When monoclinic Ba3InN (space group C2/m) is calculated with r2SCAN (remark: without scattering by electrons or spins; metallic, and in good metals electrons carry most of the heat; the lattice part leaves out scattering by electrons, so may be too high), the lattice thermal conductivity κ_a at 300 K from r2SCAN BTE calculations is 0.61 W/(m·K), the phonon thermal conductivity along b at 300 K from r²SCAN Boltzmann transport calculations is 0.65 W/(m·K), the r2SCAN BTE lattice thermal conductivity along c at 300 K is 2.17 W/(m·K), the average LTC at 300 K excluding isotope scattering, from r2SCAN Boltzmann transport calculations is 1.14 W/(m·K) and the largest eigenvalue of κ_lat (r2SCAN, phonon BTE, T = 300 K) is 2.17 W/(m·K).
When tetragonal ZrOTe (space group P4/nmm) is calculated with r²SCAN+rVV10, the lattice thermal conductivity κ_a at 300 K from r2SCAN BTE calculations is 13.55 W/(m·K), the phonon thermal conductivity along b at 300 K from r²SCAN Boltzmann transport calculations is 13.55 W/(m·K), the r2SCAN BTE lattice thermal conductivity along c at 300 K is 2.09 W/(m·K), the phonon MFP at 50% of cumulative κ_L at 300 K from the Boltzmann transport equation with r2SCAN is 56.1 nm, the average LTC at 300 K excluding isotope scattering, from r2SCAN Boltzmann transport calculations is 9.93 W/(m·K) and the r2SCAN BTE 4ph share of heat-carrying phonon scattering at T = 300 K is 4.0 %.